DFT results

Q: What does r2SCAN with half a core hole give for an O atom (neighbours Zn at 2.05 Å (which has 4 O), In at 2.06 Å (5 O), In at 2.12 Å (6 O), In at 2.16 Å (6 O)) in amorphous multicomponent oxide with In, Ga and Zn cations in a mole ratio of 1:1:4 (sample 4, generated by quenching, no defect introduced, smeared by 1 eV, energy axis anchored to the peak position measured for ZnO) (remark: not checked against measurements; a learned potential made the glass)?
A: The σ_peak (O K-edge absorption, 1st of 2 peaks) is 0.94 Mb and the absolute height of the 2nd of 2 peaks in the oxygen K-edge absorption spectrum is 1.01 Mb.

Task: estimate the LAK with a full core hole on r2SCAN geometries result for an O atom (neighbours Zn at 1.94 Å (which has 3 O), Zn at 2.06 Å (3 O), In at 2.20 Å (5 O), In at 2.21 Å (5 O); 2.78 Å from the defect) at an O vacancy (charge +2; the missing O was bonded to 1 In and 3 Zn; nearest metals In at 2.0 Å, Zn at 2.0 Å, Zn at 2.3 Å, Zn at 3.1 Å and Zn at 3.2 Å) in amorphous InGaZnO4 with a low mass density of 4.75 g cm⁻³ (broadening = 1 eV, energy calibrated to expt. ZnO peak) (remark: not checked against measurements; a learned potential made the glass).
Answer: σ_peak (O K-edge absorption, 1st of 3 peaks) 1.05 Mb, absolute height of the 2nd of 3 peaks in the oxygen K-edge absorption spectrum 0.87 Mb and O K-edge NEXAFS cross section at the 3rd of 3 maxima 0.40 Mb

Q: What does r2SCAN with a full core hole give for an O atom (neighbours Ga at 1.87 Å (which has 5 O), Ga at 1.89 Å (5 O), In at 2.07 Å (5 O); 3.64 Å from the defect) at an O vacancy (charge +2; the missing O was bonded to 3 In; nearest metals In at 1.9 Å, In at 2.3 Å, In at 2.4 Å, In at 3.1 Å and Ga at 3.2 Å) in a-In-Ga-O (cation ratio In:Ga = 1:1) (broadening = 1 eV, energy calibrated to expt. ZnO peak) (remark: not checked against measurements; a learned potential made the glass)?
A: The σ_peak (O K-edge absorption, 1st of 2 peaks) is 0.94 Mb and the absolute height of the 2nd of 2 peaks in the oxygen K-edge absorption spectrum is 0.69 Mb.

Task: estimate the r2SCAN with half a core hole result for an O atom (of a hydroxyl; neighbours Ga at 2.04 Å (which has 5 O), Ga at 2.07 Å (5 O), Zn at 2.13 Å (5 O); H at 0.974 Å; 0.97 Å from the defect) at interstitial H (charge +1; as a hydroxyl; nearest metals Ga at 2.3 Å, Zn at 2.4 Å, Ga at 2.5 Å, Ga at 2.9 Å and In at 3.3 Å) in amorphous multicomponent oxide with In, Ga and Zn cations in a mole ratio of 2:1:2 (broadening = 1 eV, energy calibrated to expt. ZnO peak) (remark: not checked against measurements; a learned potential made the glass; includes a lasting rearrangement of the glass).
Answer: σ_peak (O K-edge absorption, 1st of 3 peaks) 1.55 Mb, absolute height of the 2nd of 3 peaks in the oxygen K-edge absorption spectrum 1.00 Mb and O K-edge NEXAFS cross section at the 3rd of 3 maxima 0.76 Mb

Q: What does r2SCAN with a full core hole give for an O atom (of a hydroxyl; neighbours In at 2.16 Å (which has 6 O), Zn at 2.16 Å (5 O), Zn at 2.18 Å (5 O); H at 0.966 Å; 0.97 Å from the defect) at interstitial H (charge +1; as a hydroxyl; nearest metals Zn at 2.6 Å, Zn at 2.6 Å, In at 2.6 Å, Zn at 2.8 Å and Zn at 2.8 Å) in amorphous multicomponent oxide with In, Ga and Zn cations in a mole ratio of 5:1:6 (broadening = 1 eV, energy calibrated to expt. ZnO peak) (remark: not checked against measurements; a learned potential made the glass; includes a lasting rearrangement of the glass)?
A: The σ_peak (O K-edge absorption, 1st of 2 peaks) is 1.09 Mb and the absolute height of the 2nd of 2 peaks in the oxygen K-edge absorption spectrum is 0.91 Mb.

Task: estimate the r2SCAN with a full core hole result for an O atom (of a hydroxyl; neighbours Ga at 1.92 Å (which has 4 O), Ga at 1.93 Å (5 O); H at 0.968 Å; 0.97 Å from the defect) at interstitial H (charge +1; as a hydroxyl; nearest metals Ga at 2.5 Å, Ga at 2.6 Å, Ga at 2.9 Å, Ga at 3.0 Å and Ga at 3.3 Å) in amorphous Ga2O3 (a-Ga2O3) (broadening = 1 eV, energy calibrated to expt. ZnO peak) (remark: not checked against measurements; a learned potential made the glass).
Answer: σ_peak (O K-edge absorption, 1st of 2 peaks) 1.98 Mb and absolute height of the 2nd of 2 peaks in the oxygen K-edge absorption spectrum 0.65 Mb

Q: What does LAK with a full core hole on r2SCAN geometries give for an O atom (neighbours In at 2.14 Å (which has 5 O), In at 2.16 Å (5 O), In at 2.18 Å (6 O), In at 2.24 Å (5 O)) in amorphous In2O3 (defect-free, quenched sample 1, 1 eV broadening, energy scale calibrated to ZnO's measured peak) (remark: not checked against measurements; a learned potential made the glass)?
A: The σ_peak (O K-edge absorption, 1st of 4 peaks) is 1.04 Mb, the absolute height of the 2nd of 4 peaks in the oxygen K-edge absorption spectrum is 0.86 Mb, the O K-edge NEXAFS cross section at the 3rd of 4 maxima is 0.34 Mb and the maximum cross-section of the 4th of 4 peaks in the O K-edge absorption spectrum is 0.32 Mb.

Task: estimate the r2SCAN with half a core hole result for an O atom (neighbours Ga at 1.88 Å (which has 4 O), Ga at 1.91 Å (4 O), Ga at 2.10 Å (5 O), Zn at 2.13 Å (5 O)) in amorphous In-Ga-Zn oxide (In:Ga:Zn = 1:3:2) (defect-free, quenched sample 4, 1 eV broadening, energy scale calibrated to ZnO's measured peak) (remark: not checked against measurements; a learned potential made the glass).
Answer: σ_peak (O K-edge absorption, 1st of 2 peaks) 1.17 Mb and absolute height of the 2nd of 2 peaks in the oxygen K-edge absorption spectrum 1.41 Mb